Computed values

Crystal, Space group, System, Method, Remark, Result
AgAl3Ni(11-20) surface, R3m, film 7.1 angstroms in thickness, HSE, doubtful, density of states within about 0.2 eV of the Fermi level 0.321 states/eV per atom
Ti3In2, R-3m, "(0001) surface, 4.9 Å film", r²SCAN, -, density of states within about 0.2 eV of the Fermi level 1.017 states/eV per atom; spin polarisation near the Fermi level 10.42 %; largest spin moment on one atom 1.188 μB